Calculated properties

the reaction Rh(EtCp)* + O* → Rh* + cyclo[C(CH2CH3)(O)CHCHCHCH]* on Rh(111) was studied in rev-vdW-DF2 (remark: this method puts whole depositions too far uphill), where its reaction energy (each species adsorbed separately) equals 1.19 eV.
Within r²SCAN+rVV10 with HSE06 band edges, Ti on Ga's site in zinc-blende GaSb (space group F-43m) (with the pure elements as reservoirs) (remark: an unsure finite-size correction; not checked against measurements) is found to have a formation energy with Fermi level in mid gap of 0.98 eV and a most stable charge with Fermi level in mid gap of 0.00 e.
Within optB88-vdW//rev-vdW-DF2, the reaction Rh(s) + Al(CH3)3(g) → RhAl(s) + 3/4 C(s) + 9/4 CH4(g) (remark: this method missed its lab check, putting depositions too far uphill) is found to have an electronic reaction energy of -3.25 eV, a reaction free energy with each gas at 1 bar (200 °C) of -3.56 eV, a reaction free energy with each gas at 1 bar (300 °C) of -3.63 eV and a reaction free energy with each gas at 1 bar (400 °C) of -3.69 eV.
Within r²SCAN+rVV10, a surface Ti atom (bonded to 5 O, and to N of the adsorbate; 0.8 Å below the adsorbate-free surface's top heavy atom; one of 2 alike) beside the adsorbed product of the step Hf(NMe2)4 → Hf(NMe2)3* + NMe2* on clean anatase TiO2(101) (adsorbed at an areal density of 0.86/nm²) (remark: the product may have lower forms) is found to have a shortest bond length Ti-O of 1.88 Å, a longest bond length Ti-O of 2.10 Å and a bond length Ti-N (to the adsorbate) of 2.13 Å.
adsorbed CH3C(CH2)NC(CH3)NCCH2 on the Ni-terminated (100) surface of δ-Ni2Si (axis convention b < a < c) was studied in RPBE//rev-vdW-DF2 (remark: the same calculation in rev-vdW-DF2 missed its lab check), where its adsorption energy (negative if bound) equals -1.44 eV and its formation energy (against CH4(g), NH3(g) and H2(g)) equals 10.05 eV.
the H3O⁺-promoted hydrolysis of the Si–N bond of the Si3N4 model cluster Si(NH2)2(OH)-NH2 in water (extra explicit waters: 3, etchant: 1 M, mechanism: associative) was studied in B3LYP-D4/C-PCM (remark: this method missed its lab check; ωB97M-V's Si-N barriers are far below those from measured etch rates), where its Gibbs energy rise at 25 °C (between the two points that set ωB97M-V's barrier) equals 21.2 kJ/mol.
Re_Pt in free-standing monolayer 1T-PtSe2 was studied in r²SCAN+rVV10 (remark: not checked against measurements), where its formation energy when neutral (from hcp Re and fcc Pt) equals 1.35 eV.
Within PBEsol ΔSCF on r²SCAN+rVV10 geometries, an N atom (in C6H19N2Si, which has no bond to the surface; bonded to 2 C and Si) of reacted SiMe2(NMe2)2 (turned into C6H19N2Si (with H from the slab, with no bond to the surface)) on TiN(111) covered by 2/3 ML O + 1/3 ML OH, both on the N sites that continue the bulk lattice (adsorbed at an areal density of 1.08/nm²) (remark: its lab check passed, but had no case like this; an idealized termination; other products may be lower; the hole is probably overscreened in this small cell; a charge-transfer final state, so the main line may lie higher) is found to have a core-level N 1s binding energy (from the Fermi level, calibrated to one measured line) of 400.75 eV and a core-level N 1s binding-energy shift (relative to the substrate's own line) of 3.32 eV.
Os on Ru's site at the I1 stacking fault on (0001) in Ru (space group P63/mmc) was studied in DFT (r2SCAN) (remark: this method missed its lab check), where its change in the fault energy per 1% of sites (estimated for a dilute random solution) equals 0.5 mJ/m².
Within RPBE on r²SCAN+rVV10 geometries, single Mn atom on freestanding monolayer 1H-MoSe2 with an O_Se substitutional defect in the upper face (remark: not checked against measurements; assumes that the spin changes freely) is found to have a barrier to pass through the sheet from where it lands (from above) of 1.90 eV and a barrier to pass through the sheet from where it lands (from below) of 1.38 eV.
Within PBEsol ΔSCF on r²SCAN+rVV10 geometries, an O atom (in C6H15O3Si; bonded to C and Si; one of 2 alike) of reacted Si(OEt)4 (split into C6H15O3Si (on O and Zn) and C2H5O (on Zn)) on bare amorphous InGaZnO4 (coverage 0.86 per nm²) (remark: not checked against measurements; one small patch, and a learned potential made the glass; other products may be lower) is found to have a core-level O 1s binding-energy shift (relative to O bonded to C and Si in gaseous Si(OEt)4) of 0.66 eV.
Within TASK on r²SCAN+rVV10 geometries, (0001)-oriented wurtzite AlN between shorted (111)-oriented gold electrodes (8-cation-layer film, fcc Au electrodes strained to the film's lattice, monodomain, sharp interfaces) (remark: not checked against measurements; the electrode is strained by up to 6.6%) is found to have an out-of-plane electric field in the film (negative if it opposes the polarization) of -6.7 MV/cm.